r2SCAN meta-GGA gives Ni₂Se₃ [R-3c] an EFG tensor eigenvalue V_zz for Ni of 0.45 ×10²¹ V/m², a Ni quadrupolar asymmetry parameter η_Q of 0.85, an absolute value of eQV_zz/h at the nickel nucleus of 1.76 MHz, a highest NQR transition frequency for Ni of 0.977 MHz, an EFG tensor eigenvalue V_zz for Se of -15.7 ×10²¹ V/m² and a Se quadrupolar asymmetry parameter η_Q of 0.07.
r²SCAN+U+rVV10 gives Cl₆NaTl₂V [C2/m] an EFG tensor eigenvalue V_zz for Na of -0.49 ×10²¹ V/m², a Na quadrupolar asymmetry parameter η_Q of 0.01, an absolute value of eQV_zz/h at the sodium nucleus of 1.24 MHz, a highest NQR transition frequency for Na of 0.622 MHz, an EFG tensor eigenvalue V_zz for Tl of 0.69 ×10²¹ V/m² and a Tl quadrupolar asymmetry parameter η_Q of 0.56.
r²SCAN+U+rVV10 gives CaFe₂I₈ [C2/m] an EFG tensor eigenvalue V_zz for Ca of -0.57 ×10²¹ V/m², a Ca quadrupolar asymmetry parameter η_Q of 0.79, an absolute value of eQV_zz/h at the calcium nucleus of 0.562 MHz, a highest NQR transition frequency for Ca of 0.112 MHz, an EFG tensor eigenvalue V_zz for Fe of -3.28 ×10²¹ V/m² and a Fe quadrupolar asymmetry parameter η_Q of 0.34.
r²SCAN+rVV10 gives 3R-CNb₂S₂ an EFG tensor eigenvalue V_zz for S of -2.51 ×10²¹ V/m², a S quadrupolar asymmetry parameter η_Q of 0.00, an absolute value of eQV_zz/h at the sulfur nucleus of 4.20 MHz and a highest NQR transition frequency for S of 2.10 MHz.